Computed values

formula & space group & case & theory & remark & result \\
\hline
Hf & No. 194 & germanium on a lattice site (Ge$_\text{Hf}$) & r²SCAN & - & local magnetic moment on Ge 0 Bohr magnetons; V$_{rel}$ -9.4 Å3; d$_{min}$(Ge-Hf) 3.06 angstrom \\
polar Pca2₁ phase of Hf$_{0.5}$Zr$_{0.5}$O$_{2}$ with 3.12 cat.% Zn and compensating vacancies on 1.56% of O sites & - & ε = -2% (biaxial), (001) film, Zr$_{16}$Hf$_{15}$ZnO$_{63}$ SQS supercell, uniform P reversal along the tetragonal-mediated path & r²SCAN & the same calculation in r2SCAN+rVV10 missed its lab check; real films switch at far lower fields & intrinsic coercive field from max. dE/dP along the path, forward switching 11.7 MV/cm; intrinsic switching field from the maximum slope of the energy path, backward 10.3 MV/cm \\
silver at the coincidence-lattice interface between the (110) face of Mo and the (001) face of TiN & - & solute coverage 1 atom per 0.84 nm², 12:10 coincidence cell, 26.2° rotation, TiN strained -1.9% and -4.1% & PBEsol & the same calculation in r2SCAN missed its lab check; an idealized interface, with no sites tried inside the TiN; the fracture surfaces are metastable & effect of solute on work of separation, per solute atom, Rice-Wang (positive = cohesion-enhancing, negative = embrittling), Mo-side fracture surface carrying the solute -1.23 eV \\
Cl adsorbed on clean Rh(111), coverage 4.0 nm⁻² & - & reaction Cl(g) → Cl(surface), 0.75 nm² slab cell & RPBE//r2SCAN+rVV10 & r2SCAN+rVV10 missed its lab check; r2SCAN+rVV10's magnetism here may be an artefact & average ΔE of reaction over the coverage range from zero to the present coverage -2.91 eV \\
amorphous In-Zn oxide (In:Zn = 1:1) & - & In atom (bonded to 5 O; 3.18 Å from the defect) at interstitial H (charge +1; as a hydroxyl; nearest metals Zn at 2.5 Å, Zn at 2.6 Å, Zn at 2.6 Å, In at 2.6 Å and In at 2.8 Å) & HSE06 on r2SCAN geometries & such values missed their lab check, which had only other elements; a learned potential made the glass & quadrupole coupling constant C_Q of ¹¹⁵In -152 MHz \\
CH$_{3}$OH* + Br* → CH$_{3}$O* + HBr* on W(110) & - & - & harmonic transition-state theory on RPBE//rev-vdW-DF2 & - & log10 of the forward rate constant in site⁻¹ s⁻¹ at 200 °C and unit coverages -1.9; log10 of the forward rate constant in site⁻¹ s⁻¹ at 300 °C and unit coverages 0.6; log10 of the forward rate constant in site⁻¹ s⁻¹ at 400 °C and unit coverages 2.3; log10 of the reverse rate constant in s⁻¹ at 300 °C, per site at unit coverages 9.1 \\
bare Si$_{0.5}$Ge$_{0.5}$(100) in the p(2×2) buckled-dimer reconstruction & - & O atom (bonded to H and O) of intact adsorbed H2O2, coverage 0.82 × 10¹⁴ cm⁻² & HSE06 ΔSCF on r2SCAN+rVV10 geometries & not checked against measurements; one random arrangement of the alloy; at best metastable, as a reacted form is lower; less sure, as electrons probably drifted into a level that the hole pulls down & O 1s core-level shift (CLS) referenced to the O with H and O as bonded neighbors in isolated gas-phase H$_{2}$O$_{2}$ -3.16 eV \\
amorphous In-Ga-Zn oxide (In:Ga:Zn = 1:3:6) & - & O atom (bonded to 1 In, 1 Ga and 2 Zn; 3.19 Å from the defect) at interstitial H (charge -1; as H on metal; nearest metals Zn at 1.7 Å, Zn at 1.8 Å, Zn at 1.9 Å, Zn at 2.4 Å and Ga at 3.1 Å) & HSE06 on r2SCAN geometries & such values missed their lab check; a learned potential made the glass; usually not the lowest form at this charge; includes a lasting rearrangement of the glass & NQCC C_Q for ¹⁷O 2.18 MHz \\
Ge_2O≡Ge• dangling bond with added NH$_{2}$, near the Al$_{2}$O$_{3}$/Ge(001) interface & - & interface 1 (Al$_{2}$O$_{3}$ on the upper Ge(001) face), 0.8 Å into the Ge & HSE06 & one site in one model; the passivant also bonds to other atoms & total spin magnetization in charge state 0 0.00 Bohr magnetons \\
a bilayer of α-In2Se3-type Al2Se3 (fourfold side up) on α-In2Se3-type Al2Se3 (fourfold side down) sliding from AbBcA BaCcB to AbBcA CbAaC stacking & - & sites lettered from the bottom, anions in capitals & rev-vdW-DF2 & the same calculation in r2SCAN+rVV10 missed its lab check; sensitive to the choice of valence shells & shear domain-wall width w from the Frenkel-Kontorova (FK) model 4.47 nm \\
reaction HF* → F* + H* on Si-terminated HfSi(210) (axes b < c < a) & - & - & rev-vdW-DF2 & not checked against measurements & surface reaction energy ΔE, each adsorbate in its own cell -1.36 eV \\
Ca:Hf$_{0.5}$Zr$_{0.5}$O$_{2}$ in the antipolar Pbca phase, 6.25 cation% Ca, with compensating V_O on 3.12% of O sites & - & coherent with the (001) plane of the polar phase at +2% biaxial strain, in its own most stable orientation, one SQS supercell (Hf$_{15}$Zr$_{15}$Ca$_{2}$O$_{62}$) & r2SCAN+rVV10 & not checked against measurements & shortest lattice parameter of the pseudocubic cell 4.950 angstrom; length of the middle pseudocubic axis 5.146 angstrom; longest pseudocubic axis 5.362 angstrom \\
diamond cubic Si & No. 227 & chlorine-carbon pair (Cl$_\text{i}$–C$_\text{Si}$), μ$_{tot}$(q = 0) = 1 μB, μ$_{tot}$(q = -1) = 0 μB, q = -1 in a metastable atomic configuration & DD-r2SCAN & one charge would lose its carrier to a band; such values missed their lab check & Franck–Condon relaxation energy in charge state 0 after a vertical transition from charge state -1 0.13 eV; Huang-Rhys parameter for charge state 0, from the relaxed geometry of charge state -1 4.6; effective phonon energy ħΩ in charge state 0, along the 0/-1 configuration coordinate 29 meV; Franck–Condon relaxation energy in charge state -1 after a vertical transition from charge state 0 0.08 eV; Huang-Rhys parameter for charge state -1, from the relaxed geometry of charge state 0 2.9; effective phonon energy ħΩ in charge state -1, along the 0/-1 configuration coordinate 27 meV \\
reaction Co(iPr-dad)2(g) + 8 SiH2Cl2(g) → CoSi2(s) + 6 SiCl2(g) + 6 C2H2(g) + 4 HCN(g) + 14 H2(g) + 4 HCl(g) & - & iPr-dad: 1,4-diisopropyl-1,4-diazabutadiene & ωB97M-V with measured sublimation enthalpies and rev-vdW-DF2's formation energy of the solid & this method missed its lab check & enthalpy of reaction at 298 K 30.90 eV \\
rearranged form of amorphous InGaZnO4 with OH, then modified (OH replaced by Br: 6.9 per nm²) & - & recoil ejection of ZnBr from the surface, kick along the outward normal to the group ZnBr as a whole with ligands that it shared with its neighbours, which has 2 Zn-O, 1 Zn-Br, 1 Br-In and 1 Br-Zn bonds to the surface and whose Zn lies 1.66 Å below the highest atom, 1.16 nm² cell at 0 K, one trajectory after a recoil of 4.775 eV, the departing fragment being the kicked atoms with any ligands that hung on them, less any that have broken away & r2SCAN molecular dynamics & may be off, as the trajectory didn't conserve energy well; a learned potential made the glass & F$_{restore}$ on the departing fragment, t = 584.03 fs -0.26 eV/Å; F$_{restore}$ on the departing fragment, t = 638.02 fs 1.63 eV/Å \\
α-Al$_{2}$O$_{3}$(0001) hydroxylated to 15.3 bridging OH per nm² & - & one impact of a neutral 50 eV Ar atom, incident at 0° to the surface normal, trajectory 1.44 Å from H (height 0.8 Å above the top) and 0.95 Å from a top-level O, 0 K slab, snapshot at peak projectile force & RPBE on r2SCAN geometries & not checked against measurements; one trajectory, not a mean & potential energy referenced to the undisturbed surface and a distant projectile 13.12 eV \\
reaction Si(CH3)3(OCH(CH2N(CH3)2)(CH3))* → Si(CH3)2(OCH(CH2N(CH3)2)(CH3))* + CH3* on Ni(111) & - & - & harmonic transition-state theory on r2SCAN+rVV10//rev-vdW-DF2 & the same calculation in rev-vdW-DF2 missed its lab check on barriers & decadic logarithm of the forward rate coefficient in s⁻¹ at 200 °C -7.2; decadic logarithm of the forward rate coefficient in s⁻¹ at 300 °C -3.9; decadic logarithm of the forward rate coefficient in s⁻¹ at 400 °C -1.6; log10 of the reverse rate constant in s⁻¹ at 300 °C, per site at unit coverages -9.1; log10 of the reactive sticking coefficient at 300 °C -8.1 \\
amorphous InGaZnO_x (In/Ga/Zn molar ratio 3/2/1) & - & H atom (neighbours Ga at 1.64 Å (which has 3 O), Zn at 1.89 Å (4 O); nearest O at 2.64 and 2.66 Å) at an O vacancy holding one H (charge +1; as H on metal; the missing O was bonded to 1 Ga and 3 Zn; nearest metals Ga at 1.8 Å, Zn at 2.1 Å, Zn at 2.4 Å, Zn at 2.5 Å and In at 3.2 Å) & r²SCAN & such values missed their lab check, which had only other elements; a learned potential made the glass & ²H quadrupole coupling constant C_Q 0.066 MHz; quadrupolar asymmetry parameter η$_{Q}$ 0.27 \\
monoclinic HfO2 & P21/c & W on Hf's site next to Zr on Hf's site, charge 0, spin 1, about C1 symmetry, nucleus: Hf with 7 O at 2.04 to 2.25 Å, 3.42 Å from the atom with the most spin & r2SCAN on HSE06 geometries & - & spin density integrated over the atom's Voronoi cell 0.008 electrons \\
antipolar orthorhombic (Pbca) Hf0.5Zr0.5O2 with Sc on 6.25% of the cation sites and Cl on 3.12% of the anion sites & - & stress-free, one quasi-random Hf15Zr15Sc2O62Cl2 cell & r2SCAN+rVV10 & not checked against measurements & shortest lattice parameter of the pseudocubic cell 5.036 angstrom; length of the middle pseudocubic axis 5.092 angstrom; longest pseudocubic axis 5.267 angstrom \\
Cl on N's site beside Cl on N's site in free-standing monolayer h-BN & - & - & dielectric-dependent range-separated hybrid r2SCAN & the same atoms are lower as another defect; the conduction band edge is a weakly bound state; such values missed their lab check & (0/-1) thermodynamic transition level below the conduction band edge 1.82 eV \\
a shorted capacitor of polar (Pca21) Hf0.5Zr0.5O2 (001) between RuAl(110) electrodes & - & 8 cation planes thick, ordered alloy, CsCl-type RuAl strained to fit the film, abrupt single-domain model, polarization counted from cubic fluorite, with 1/2 N added for each outermost cation at its top interface, at the top electrode & LDA on r2SCAN+rVV10 geometries & the same calculation in r2SCAN+rVV10 missed its lab check; includes any change in the interface's bonding & change in electron Schottky barrier height on polarization reversal (P away from minus toward the electrode) 0.32 eV \\
an SnS-type monolayer of Si2SeTe (Si and Se above, Si and Te below) & - & lowest form kept from a search in a 3×1 cell, on the polar form's lattice, space group Pm & r2SCAN+rVV10 & not checked against measurements; only roughly relaxed, and may have returned to the polar or another known form & magnitude of the vacuum-level offset between its two sides 0.28 V; geometric thickness (between the outermost planes of atomic centers) 4.68 angstrom \\
interstitial H near the interface of amorphous La2O3 on amorphous SiO2 & - & 4.0 Å into the amorphous La2O3 from interface 1, bonded to 1 O at charge +2, bonded to 2 La at charge -1, Fermi level at the VBM of amorphous La2O3, against H2 molecules & HSE06 & one site in one model; the H stays a proton, with its electrons on the stack's own atoms; a charge may be bound only by the small cell; not checked against measurements & E$_{f}$ (q = 0) 0.77 eV \\
NiSi$_{2}$ & No. 225 & niobium atom occupying a silicon lattice site (Nb$_\text{Si}$), chemical potentials bounded by the elemental phases or spontaneous vacancy formation, competing compounds not considered & r²SCAN & not checked against measurements & Nb impurity formation energy in the Ni-rich limit, referenced to bulk Nb 0.46 eV; Nb impurity formation energy in the Si-rich limit, referenced to bulk Nb 0.63 eV \\
SiF₄ + (CH₃)₂NNH₂ → SiF₃NHN(CH₃)₂ + HF TS (protolysis, gas phase) & - & singlet pathway & ωB97X-D3(BJ) & - & length of the breaking Si–F bond 2.12 angstrom; Mayer bond order (MBO) of the Si–F bond being broken 0.43; length of the breaking H–N bond 1.28 angstrom; Mayer bond order (MBO) of the H–N bond being broken 0.45; r(Si–N) for the bond being formed 1.81 angstrom; Si–N Mayer bond order (forming bond) 0.94 \\
YSi & No. 63 & antisite mixing between the sublattices, LRO parameter 0.75, ordered = 1, random = 0 & PBEsol & the lattice partly rebuilt itself on relaxing; a cell changed shape, which a film might not allow & density of states at the Fermi level 0.63 states/(eV atom); energy per atom relative to the perfect crystal 0.271 eV/atom \\
amorphous InGaZnO_x (In/Ga/Zn molar ratio 2/3/1) & - & H atom (neighbours In at 1.78 Å (which has 4 O); nearest O at 2.49 and 2.62 Å) at an O vacancy holding one H (charge -1; as H on metal; the missing O was bonded to 2 In and 1 Ga; nearest metals In at 1.6 Å, Ga at 2.4 Å, In at 2.4 Å, Ga at 2.8 Å and Zn at 3.1 Å) & HSE06 on r2SCAN geometries & such values missed their lab check, which had only other elements; a learned potential made the glass; metals trap two of the electrons, and in HSE06 such forms are almost never as stable as charge +1 & ²H quadrupole coupling constant C_Q 0.044 MHz; quadrupolar asymmetry parameter η$_{Q}$ 0.29 \\
the reaction Al(CH3CH(CH2)CH3)3* → Al(CH3CH(CH2)CH3)2* + CH3CH(CH2)CH3* on Al/Ni-terminated NiAl(110) precovered with 1.8 PF3 per nm² & - & 1.64 nm² cell & harmonic transition-state theory on optB88-vdW//rev-vdW-DF2 & the same calculation in rev-vdW-DF2 missed its lab check on clean surfaces' barriers; an adsorbed state may be short-lived; the saddle has no imaginary mode on a rigid slab; may be too fast, as any rise to the separated fragments isn't counted & decadic logarithm of the forward rate coefficient in s⁻¹ at 200 °C 9.5; decadic logarithm of the forward rate coefficient in s⁻¹ at 300 °C 10.0; decadic logarithm of the forward rate coefficient in s⁻¹ at 400 °C 10.3 \\
amorphous ternary oxide containing indium and zinc in a mole ratio of 1 to 2 & - & O atom (bonded to 2 In and 2 Zn; 3.09 Å from the defect) at an O vacancy holding one H (charge -1; as H on metal; the missing O was bonded to 5 Zn; nearest metals Zn at 1.8 Å, Zn at 1.9 Å, Zn at 2.1 Å, Zn at 2.2 Å and Zn at 2.3 Å) & r²SCAN & not checked against measurements; a learned potential made the glass; it may ionize in a larger cell; metals trap two of the electrons, and in HSE06 such forms are almost never as stable as charge +1; without the cell's charged background, about 0.2 eV higher per unit of positive charge; with the core hole its sign may differ & O 1s XPS binding energy shift (initial-state approximation) referenced to the mean of all O sites in the defect-free film -0.41 eV; O 1s binding energy shift in the initial-state approximation, relative to the same atom without the defect -0.07 eV \\
Sr+W co-substituted ZrO$_{2}$ with the tetragonal P42/nmc structure (cation-site fractions: 6.25% Sr, 6.25% W) & - & no applied stress, one SQS realization with cell contents Zr$_{28}$Sr$_{2}$W$_{2}$O$_{64}$ & r2SCAN+rVV10 & this method missed its lab check & energy difference from the polar Pca2_1 phase, E − E(Pca2_1) -20.5 meV per formula unit \\
one Pt atom on free-standing monolayer 1H-TaS2 with one Ta vacancy & - & - & RPBE on rev-vdW-DF2 geometries & not checked against measurements; a trap on the path costs more to leave; leaving the opening costs more & barrier to cross the sheet from its landing position 0.10 eV \\